{"formula": "Nb2Ru3Ni3Al4", "sg": "P1", "case": "neutral Al vacancy (next to 5 Al, 1 Nb, 4 Ni and 4 Ru), 36-atom cell, from the pure elements", "xc": "DFT (PBEsol)", "remark": "doubtful: it relaxed to a cell whose proportions differ from the given one's by over 8%", "defect formation enthalpy ΔHf [eV]": 2.86}
{"formula": "La5CoSn", "sg": "P4/mmm", "case": "Rh_Co center, substitution level 1/4", "xc": "DFT (PBEsol)", "N(E) within ~0.4 eV of EF [states/eV per atom]": 1.183}
{"formula": "CsInBr3", "sg": "Fm-3m", "case": "(110)-oriented surface, 16.1-Å-thick slab", "xc": "DFT (r2SCAN)", "surface energy per unit area [J/m²]": 0.11}
{"formula": "Mg3CdZn2S6", "sg": "Cm", "case": "Bi_Mg center (site 1 of 3), substitution level 1/9", "xc": "rMS-RPBEl", "net spin magnetisation per cell [Bohr magnetons]": 0.998, "highest spin moment of any atom [Bohr magnetons]": 0.334}
{"formula": "Ge4SiC", "sg": "I-4m2", "case": "Sb_Ge center (next to 2 C and 2 Ge), substitution level 1/20", "xc": "OFR2", "remark": "doubtful: it includes the strain energy of another functional's geometry", "substitution energy E_sub [eV]": 0.72}
{"formula": "Cu2InSn", "sg": "Pmmn", "case": "(100)-oriented surface, 4.1-Å-thick slab", "xc": "HISS+SOC", "remark": "doubtful", "N(E) within ~0.2 eV of EF [states/eV per atom]": 0.516}
{"formula": "paraguanajuatite (dibismuth triselenide)", "case": "Ta_Bi center, substitution level 1/14", "xc": "DFT (LDA)", "remark": "doubtful: it includes the strain energy of another functional's geometry", "substitution energy E_sub [eV]": 0.48}
{"formula": "TaNbMoP3", "sg": "Cm", "case": "(010) surface, 9.8 Å film", "xc": "DFT (r2SCAN)", "mean nearest-neighbour (NN) spacing [Å]": 2.451, "separation of the film's two opposite outermost atomic planes [Å]": 8.408, "shortest interatomic distance [Å]": 2.364}